Computed values

| compound | symmetry | case | method | remark | result |
|---|---|---|---|---|---|
| TaMo₃C₄ | Pm3̄m | - | DFT (r2SCAN) | doubtful: the cell and its end members may not have kept one structure | energy of mixing ΔE_mix (reference states: TaC and MoC, both in space group Fm3̄m) 1.690 meV per atom |
| TlYbS₂ | R3̄m | - | DFT-PBEsol | - | D(E) averaged from about 0.4 eV below to about 0.4 eV above E_F 0.496 states/eV per atom |
| LaPt₆Ga₄ | P6̄m2 | substitutional mercury on the gallium site (9-fold site), site fraction 1/12 | hybrid DFT (HSE06) | - | substitutional energy 2.62 eV |
| Pb3SnO6 | R-3 | (11-20) surface, 5.9 Å film | DFT (LDA) | doubtful: it includes the strain energy of another functional's geometry | E_surf 0.65 J/m2 |
| ordered Si₀.₅Sn₀.₅(001) surface | Pnnm | slab thickness 10.6 Å, H-passivated | hybrid DFT (HSE06) | - | computed energy band gap 1.73 eV |
| Ti₃Ru | Immm | - | rMS-RPBEl | doubtful: it includes the strain energy of another functional's geometry | formation energy -0.41 eV per atom |
| CdHg₄Se₂Te₃ | I4̄m2 | - | Stillinger-Weber (force field) | - | single-crystal elastic constant C44 20.46 GPa; Poisson's ratio (Hill) 0.335; v_L (polycrystal) 2.981 km/s; transverse wave speed c_T in a polycrystalline solid 1.483 km/s; Debye temperature Θ_D from the average sound velocity 157.0 K |
| Ta₄Mo₃Ir | Pmmm | neutral molybdenum monovacancy (8-fold site), 32-atom supercell, referenced to the pure elements | r2SCAN+SOC | doubtful: it includes the strain energy of another functional's geometry | ΔE_f 3.44 eV |
| NaInTiF₆ | P312 | substitutional oxygen on the fluorine site, site fraction 1/18 | DFT (r2SCAN) | - | total spin moment m_s of the cell 1 Bohr magnetons; highest spin magnetic moment among all atomic sites 0.172 Bohr magnetons |
| In₂Al₃GaAs₄Sb₂ | P1 | - | r2SCAN+rVV10 | - | cell volume per atom 26.3 Å3/atom |
| Ta2NbFe8Ga | P3m1 | neutral Ta vacancy (next to 12 Fe, 1 Ga and 3 Nb), 36-atom cell | DFT (r2SCAN) | doubtful: the result may have an error that comes from the set-up or the analysis | total spin moment m_s of the cell 9.753 Bohr magnetons |
| Mg₃RhPd₂Ga₃ | P6̄2m | substitutional lithium on the magnesium site, site fraction 1/9 | hybrid DFT (HSE06) | - | D(E) averaged from about 0.4 eV below to about 0.4 eV above E_F 0.335 states/eV per atom |
| MgVO₃ | Cmcm | substitutional niobium on the vanadium site, site fraction 1/8 | hybrid DFT (HSE06) | doubtful: it includes the strain energy of another functional's geometry | substitutional energy 0.73 eV |
| Ca₃Cu₂Mn₂Sb₄ | P3̄m1 | neutral antisite antimony on the calcium sublattice (9-fold site), 33-atom supercell, referenced to the pure elements | DFT-PBEsol | - | ΔE_f 3.33 eV |
| beta-As2Te3 | R-3m | sheet, 2 layers | MS2 | - | hole effective mass (harmonic mean over directions) 0.230 m_0 |
| Na2BaMgP2O8 | P-3 | S substituting for O (5-fold site), 1 in 24 | vdW-DF-C09 | - | computed largest energy gap near the Fermi level 4.410 eV; computed HOMO-LUMO energy gap ΔE_HL 4.410 eV |
| Y₂VIr₃ | R3̄m | neutral antisite iridium on the vanadium sublattice, 24-atom supercell, referenced to the pure elements | r2SCAN+SOC | - | ΔE_f 0.48 eV |
| SrYGa₄(100) surface | I4̄m2 | slab thickness = 8.4 Å | DFT (r2SCAN) | - | E_surf 1.06 J/m2 |
| IrP2 | P21/c | Fe substituting for Ir, 1 in 12 | hybrid DFT (HSE06) | - | substitutional energy 2.98 eV |
| Ba₂Ag₄Ga₃Al | C222 | substitutional copper on the silver site (site 1 of 3), site fraction 1/12 | DFT (r2SCAN) | - | D(E) averaged from about 0.4 eV below to about 0.4 eV above E_F 0.536 states/eV per atom |
| Hf₅Pt₃ | I4/mcm | neutral antisite platinum on the hafnium sublattice (4-fold site), 32 atoms per supercell | DFT-PBEsol | - | D(E) averaged from about 0.4 eV below to about 0.4 eV above E_F 1.010 states/eV per atom |
| ordered Sc₂S₀.₅Se₂.₅ | C2/m | neutral antisite sulfur on the selenium sublattice (site 1 of 3), 30 atoms per supercell | DFT (r2SCAN) | - | average outward relaxation of the first-neighbor shell around the defect -0.072 Å; maximum change in position of a host atom 0.075 Å |
| Ta9MoNb2C6 | Cm | close pair | r2SCAN+D3(BJ)-ATM | doubtful: the reference from which the result counts may be unsound | E_int of the pair (< 0 for attraction) 0.081 eV |
| Au₁₃Ag₃ | Amm2 | neutral silver monovacancy (next to 2 Ag and 10 Au), 32 atoms per supercell | DFT-PBEsol | - | D(E) averaged from about 0.4 eV below to about 0.4 eV above E_F 0.276 states/eV per atom |